First-principles data

reaction MoO2(acac)2* + H* → MoO2(acac)* + Hacac* on Mo(321) precovered with 7.8 H per nm², 1.67 nm² cell, Hacac: acetylacetone (enol), acac: acetylacetonate; harmonic transition-state theory on optB88-vdW//rev-vdW-DF2 (remark: the same calculation in rev-vdW-DF2 missed its lab check on clean surfaces' barriers; the barrier may be far too high, as the path may not begin at the reactant's lowest pose; DFT didn't follow the whole path; may be too fast, as any rise to the separated fragments isn't counted); log10 of the forward rate coefficient in s⁻¹ per surface site at 200 °C, for unit coverages of the reactants: -2.8; log10 of the forward rate coefficient in s⁻¹ per surface site at 300 °C, for unit coverages of the reactants: 0.0; log10 of the forward rate coefficient in s⁻¹ per surface site at 400 °C, for unit coverages of the reactants: 2.0
decomposition of surface-bound CH3OH to surface-bound CH3O and H on Rh(211) with 9.4 coadsorbed CO per nm², periodic surface cell of 1.07 square nanometres; harmonic transition-state theory on RPBE//rev-vdW-DF2 (remark: the layer rearranges into a higher form than its reference, and a lower one may exist; the reactant is unbound in this method, so this means little); 200 °C forward rate constant, log10(k/s⁻¹): 3.4; 300 °C forward rate constant, log10(k/s⁻¹): 4.9; 400 °C forward rate constant, log10(k/s⁻¹): 6.0
surface reaction N2O_ads → NO_ads + N_ads on Ir(111) with 7.8 × 10¹⁴ cm⁻² of preadsorbed Cl, periodic surface cell of 1.03 square nanometres; harmonic transition-state theory on r2SCAN+rVV10//rev-vdW-DF2 (remark: the same calculation in rev-vdW-DF2 missed its lab check on clean surfaces' barriers; the search may have missed a lower arrangement of the layer; an earlier saddle may be higher); 200 °C forward rate constant, log10(k/s⁻¹): -0.6; 300 °C forward rate constant, log10(k/s⁻¹): 1.3; 400 °C forward rate constant, log10(k/s⁻¹): 2.6; log10 of the reactive sticking coefficient at 300 °C, neglecting site blocking by the layer: -11.2
reaction RuO(EtCp)* → RuO* + (EtCp)* on Ru(10-11); harmonic transition-state theory on optB88-vdW//rev-vdW-DF2 (remark: the same calculation in rev-vdW-DF2 missed its lab check on barriers; DFT didn't follow the whole path); 200 °C forward rate constant, log10(k/s⁻¹): -1.5; 300 °C forward rate constant, log10(k/s⁻¹): 0.8; 400 °C forward rate constant, log10(k/s⁻¹): 2.5; log10 kb (s⁻¹ per site, unit coverages) at 300 °C: -0.4